rhombohedral Al7As4Sb3 (R3m) by SevenNet-0 (machine-learned potential) → average volume per atom 26.2 Å^3/atom
In4N2PSb (P3m1), -3% biaxial strain in the (0001) plane by PBEsol → average of the two in-plane principal stresses (tension taken as positive) -2.973 GPa
orthorhombic ordered ScGa0.5Al0.5 (Pmma) by LDA → N(E) within ~0.2 eV of E_F 0.456 states/eV per atom
cubic Ta2MoPd (Fm-3m) by PBEsol → ΔE_f -0.13 eV atom⁻¹
Li2GaBS4 (I-4) by AFQMC → E_coh 4.123 eV atom⁻¹
Pb6ZnS2Se5 (R3m) by HSE06 → m_e* 0.75 m0
rhombohedral Li3MoO3F3 (R3) by LDA → average volume per atom 9.6 Å^3/atom
hexagonal TaAs2 (P6422) by PBEsol → average volume per atom 16.4 Å^3/atom
Ti6Ga2C (P4/mmm), +2% uniaxial strain along [001], other dimensions held by PBEsol → softest optical mode frequency at q = 0 (negative if unstable) 133.6 cm^-1
orthorhombic VMo2NbC4 (Cmmm) by r2SCAN → average volume per atom 10.2 Å^3/atom
rhombohedral YZn2SbO6 (R3) by PBEsol → ΔE_f -2.02 eV atom⁻¹
tetragonal ordered WGe0.2Si0.8 (P4/mmm) by PBEsol (remark: without LO-TO splitting) → top zone-centre optical mode 287 cm^-1
Cs2YbCl4 (I4/mmm) by LDA → softest optical mode frequency at q = 0 (negative if unstable) 44.45 cm^-1
orthorhombic NiAuIn (Imma) by OFR2 → N(E) within ~0.2 eV of E_F 0.467 states/eV per atom
tetragonal SrAgCuSi2 (I-4m2) by SevenNet-l3i5 (machine-learned potential) → softest optical mode frequency at q = 0 (negative if unstable) 71.07 cm^-1
tetragonal Mg4LaCd (P4/mmm) by HSE06 → ΔE_f -0.10 eV atom⁻¹
tetragonal ordered AlP0.6Sb0.4 (I-4m2) by PBEsol → ΔE_f -0.34 eV atom⁻¹
monoclinic YO2 (C2/m) by CAM-B3LYP → theoretical minimum vertical band gap 9.503 eV
Ti5Ru (Cmmm), +2% uniaxial strain along [100] by r2SCAN → softest optical mode frequency at q = 0 (negative if unstable) 111.2 cm^-1
TaIr2In (Fm-3m) by PBEsol → N(E) within ~0.2 eV of E_F 1.271 states/eV per atom, mean Fermi speed 2.461 10⁵ m/s
tetragonal ordered Cs0.5K0.5MgSb0.25As0.75 (I4mm), (001) in-plane biaxial strain of -1.5% by HSE06 → softest optical mode frequency at q = 0 (negative if unstable) 50.58 cm^-1
orthorhombic ZrSc2Pt3Pd3In3 (Imm2), (100) in-plane biaxial strain of -2% by PBEsol (remark: without LO-TO splitting) → top zone-centre optical mode 241 cm^-1
ZnAl4As4Se (R3m) by PBEsol → hole effective mass m_h* harmonically averaged over directions 0.283 m0
Ga2TeS (P63mc) by DD-r2SCANH → theoretical band-gap energy 1.79 eV
tetragonal ordered CuGa0.25Al0.75 (P4/mmm) by PBEsol → average volume per atom 13.1 Å^3/atom
cubic TaRuRhGa (F-43m) by PBEsol (remark: without LO-TO splitting) → top zone-centre optical mode 190 cm^-1
tetragonal AgCuZnPbTe4 (I-4) by HSE06 → theoretical band-gap energy 0.00 eV
In5Al2As7 (R3m), on the lattice of In5Al2P7 by CAM-B3LYP → theoretical minimum vertical band gap 3.848 eV
Ba2OsBiO6 (R-3), +1.5% uniaxial strain along [1-100] by MACE-MPA-0 (machine-learned potential) (remark: not the ground state; without LO-TO splitting) → top zone-centre optical mode 658 cm^-1
monoclinic ordered PtSi0.75Ge0.25 (Pm), -3% strain applied along the [001] axis by HSE06 → N(E) within ~0.2 eV of E_F 0.189 states/eV per atom, strain energy E_s 8.543 meV atom⁻¹, applied uniaxial stress (σ > 0 for tension) -5.890 GPa
monoclinic CuBrCl (P21/m), fixed AgBrCl cell by HSE03 → total magnetic moment per atom 0.33 μ_B/atom
cubic Pt6Ag2B (Fm-3m) by PET-MAD-S 1.6 (machine-learned potential) → average volume per atom 15.1 Å^3/atom